DFT results

Compound  Space group  System  Method  Remark  NQCC of ¹¹⁵In [MHz]  EFG asymmetry parameter η
bixbyite indium oxide  No. 206  (V_{In} + Hf_{In}) complex, charge -1, spin 1/2, on the In site with 6 O at a mean 2.18 Å and the In site with 6 O at a mean 2.19 Å, about C1 symmetry, nucleus: In with 6 O at 2.10 to 2.27 Å, 2.22 Å from the atom with the most spin  HSE  this charge is never the stable one; the sign means little, as η is near 1  193  0.99